scandium zinc sulfide Sc$_4$ZnS$_2$ (space group Cmcm) by r2SCAN -> Sc 3d orbital occupancy per atom 2.0, centre of gravity of the occupied Sc 3d states with respect to the Fermi energy -2.11 eV, Zn 3d orbital occupancy per atom 9.9, centre of gravity of the occupied Zn 3d states with respect to the Fermi energy -7.12 eV, S 3p orbital occupancy per atom 4.7, centre of gravity of the occupied S 3p states with respect to the Fermi energy -5.43 eV
Li2BaSbH (space group Cmcm) by r2SCAN -> Ba 5p orbital occupancy per atom 6.0, centre of gravity of the occupied Ba 5p states with respect to the top of the valence band -14.05 eV, Sb 5s orbital occupancy per atom 1.7, centre of gravity of the occupied Sb 5s states with respect to the top of the valence band -8.58 eV, Sb 5p orbital occupancy per atom 5.0, centre of gravity of the occupied Sb 5p states with respect to the top of the valence band -1.69 eV
β-CrAsO$_4$ by r²SCAN+U -> O 2p orbital occupancy per atom 5.0, centre of gravity of the occupied O 2p states with respect to the top of the valence band -3.52 eV
SrNi$_3$Sn$_2$ intermetallic (space group C2/m) by r2SCAN -> Ni 3d orbital occupancy per atom 9.0, centre of gravity of the occupied Ni 3d states with respect to the Fermi energy -1.66 eV, Sn 5s orbital occupancy per atom 1.5, centre of gravity of the occupied Sn 5s states with respect to the Fermi energy -7.84 eV, Sn 5p orbital occupancy per atom 3.2, centre of gravity of the occupied Sn 5p states with respect to the Fermi energy -3.07 eV
Mg$_4$CuZn$_2$ intermetallic (space group R-3m) by r2SCAN -> Cu 3d orbital occupancy per atom 9.9, centre of gravity of the occupied Cu 3d states with respect to the Fermi energy -3.25 eV, Zn 3d orbital occupancy per atom 10, centre of gravity of the occupied Zn 3d states with respect to the Fermi energy -7.71 eV
Sc6BiAs2Se3 (space group C2/m) by r2SCAN -> Sc 3d orbital occupancy per atom 1.9, centre of gravity of the occupied Sc 3d states with respect to the Fermi energy -3.08 eV, Bi 6s orbital occupancy per atom 1.6, centre of gravity of the occupied Bi 6s states with respect to the Fermi energy -11.57 eV, Bi 6p orbital occupancy per atom 4.0, centre of gravity of the occupied Bi 6p states with respect to the Fermi energy -2.89 eV
Sc$_4$NiPd$_2$Ag intermetallic (space group R-3m) by r2SCAN -> Ag 4d orbital occupancy per atom 9.7, centre of gravity of the occupied Ag 4d states with respect to the Fermi energy -5.65 eV
Sc5Au3 (space group P63/mcm) by r2SCAN -> Sc 3d orbital occupancy per atom 1.9, centre of gravity of the occupied Sc 3d states with respect to the Fermi energy -1.64 eV, Au 5d orbital occupancy per atom 9.5, centre of gravity of the occupied Au 5d states with respect to the Fermi energy -5.31 eV